Simulation summary

| compound | case | theory | remark | thermochemical threshold energy at 0 K [eV] |
|---|---|---|---|---|
| the gas-phase dissociative electron attachment e⁻ + WBr6 → WBr5 + Br⁻ | - | ωB97M-V//ωB97X-D3(BJ) | not checked against measurements; far from the other functionals | -2.27 |
| the gas-phase dissociative ionization e⁻ + SiMe2(tBu) → SiMe2 + tBu⁺ + 2 e⁻ | - | CCSD(T)//ωB97X-D3(BJ) | not checked against measurements | 9.12 |
| the gas-phase dissociative ionization e⁻ + CFCl2I → CFCl2⁺ + I + 2 e⁻ | - | ωB97M-V//ωB97X-D3(BJ) | - | 9.91 |
| gas-phase dissociative ionization e⁻ + tBu → Me2C=CH2⁺ + H + 2 e⁻ | parent molecule: tert-butyl radical | B2GP-PLYP-D3(BJ)//ωB97X-D3(BJ) | not checked against measurements | 10.46 |
| gas-phase ion-pair production with cation rearrangement (e⁻ + SiH₂(NiPr₂) → SiH₂⁻ + NiPr₂⁺ + e⁻) | - | CCSD(T)//ωB97X-D3(BJ) | not checked against measurements | 6.96 |
| gas-phase dissociative electron attachment e⁻ + InMeCl2 → InCl2⁻ + CH3 | - | CCSD(T)//ωB97X-D3(BJ) | not checked against measurements | -0.66 |
| gas-phase dissociative ionization e⁻ + Rh(Me-amd)(CO)2 → Rh(Me-amd)(CO) + CO⁺ + 2 e⁻ | Me-amd: N,N'-dimethylacetamidinato | B2GP-PLYP-D3(BJ)//ωB97X-D3(BJ) | not checked against measurements | 16.41 |
| gas-phase ion-pair formation e⁻ + ScHEt2 → ScHEt⁺ + C2H5⁻ + e⁻ | - | CCSD(T)//ωB97X-D3(BJ) | not checked against measurements | 9.14 |
| gas-phase dissociative electron attachment e⁻ + AlMe(OSiMe3) → Al(OSiMe3) + CH3⁻ | - | CCSD(T)//ωB97X-D3(BJ) | not checked against measurements | 1.28 |
| gas-phase dissociative ionization e⁻ + GeMe3(OSiH3) → GeMe3 + SiH3O⁺ (rearranged) + 2 e⁻ | - | PBE0-D3(BJ)//ωB97X-D3(BJ) | not checked against measurements | 10.92 |
| OH⁺ + RhO + 2e⁻ fragmentation channel of gas-phase RhO(OH) under electron impact | - | ωB97M-V//ωB97X-D3(BJ) | not checked against measurements | 16.01 |
| process e⁻ + Sn(SH) → Sn⁻ + SH (DEA, gas phase) | - | PBE0-D3(BJ)//ωB97X-D3(BJ) | not checked against measurements | 1.77 |
| gas-phase negative ion formation via e⁻ + NiPr → (CH₃)₂CN⁻ + H | parent molecule: isopropylnitrene | B2GP-PLYP-D3(BJ)//ωB97X-D3(BJ) | not checked against measurements | 0.64 |
| the gas-phase dissociative ionization e⁻ + Ru(CO)3(OH2) → Ru(CO)3 + H2O⁺ + 2 e⁻ | - | PBE0-D3(BJ)//ωB97X-D3(BJ) | not checked against measurements | 13.34 |
| electron-induced heterolytic dissociation FeH(CO)₃ → FeH(CO)₂⁻ + CO⁺ in the gas phase | - | r2SCAN-D4//ωB97X-D3(BJ) | not checked against measurements; the double hybrid and the other functionals disagree | 13.89 |
| gas-phase dissociative ionization e⁻ + BMe2(OtBu) → BMe(OtBu) + CH3⁺ + 2 e⁻ | - | ωB97M-V//ωB97X-D3(BJ) | not checked against measurements | 14.06 |